Computed values

* GdYBi2 (space group R-3m), on the lattice of GdYSb2: PBEsol (remark: doubtful: the average over energy may be far from the value at the Fermi level itself, and can even change the other way) density of states within about 0.2 eV of the Fermi level 0.187 states/eV per atom, mean Fermi velocity 5.296 10⁵ m/s, spin polarisation near the Fermi level -9.73 %
* hexagonal Hf2Ba2Se3Te3 (space group P-6m2, no. 187): PBE density of states within about 0.2 eV of the Fermi level 0.259 states/eV per atom
* orthorhombic ZnTa2Si (space group Pmmm, no. 47): PBE density of states within about 0.2 eV of the Fermi level 0.457 states/eV per atom
* rhombohedral Sb (space group R-3m), +2.4% biaxial strain in the (0001) plane, other dimensions held: PBE+D3 (remark: doubtful: the k-mesh, or the interpolation on it, may be too coarse) density of states within about 0.2 eV of the Fermi level 0.058 states/eV per atom
* trigonal Ga3PAsSb (space group P3m1, no. 156), ε_biax = +1.5% in the (0001) plane: r²SCAN density of states within about 0.2 eV of the Fermi level 0.016 states/eV per atom
* tetragonal SnCdO2 (space group P4/mmm, no. 123): SCAN density of states within about 0.2 eV of the Fermi level 0.103 states/eV per atom
* monoclinic BiInAu3 (space group P2/m, no. 10): PBEsol (remark: doubtful: the k-mesh, or the interpolation on it, may be too coarse) density of states within about 0.2 eV of the Fermi level 0.325 states/eV per atom
* monoclinic V2Nb4C3 (space group C2/m, no. 12): r²SCAN density of states within about 0.2 eV of the Fermi level 0.426 states/eV per atom
* Mg2HgZnO4 (space group P4mm): r²SCAN (remark: doubtful) density of states within about 0.2 eV of the Fermi level 0.023 states/eV per atom
* tetragonal GaNiCo2N (space group P4/mmm, no. 123): PBEsol density of states within about 0.2 eV of the Fermi level 0.673 states/eV per atom, spin polarisation near the Fermi level -18.81 %, largest spin moment on one atom 0.697 μB
* orthorhombic Ta2SrNaO6 (space group Cmmm, no. 65), ε_biax = -2% in the (001) plane: LAK density of states within about 0.2 eV of the Fermi level 0.186 states/eV per atom, energy relative to the unstrained cell 9.507 meV/atom, mean in-plane stress, positive in tension -5.713 GPa
* Mn2Ni (space group P4/nmm): optB86b-vdW density of states within about 0.2 eV of the Fermi level 1.386 states/eV per atom, spin polarisation near the Fermi level 12.32 %, largest spin moment on one atom 0.947 μB